[DFT-r2SCAN] Ac2Pt3Si5 (space group Ibam): formation energy = -0.98 eV/atom
[DFT-r2SCAN] MoN (space group Cmce), no spin: formation energy = -0.52 eV/atom [experimental value: MoN (phase not stated): formation enthalpy = -17 kcal/mol]
[DFT-r2SCAN] SrNbS2 (space group R-3m, #166): formation energy = -1.48 eV/atom
[DFT-r2SCAN] VFeSi (space group Pnma, #62): formation energy = -0.42 eV/atom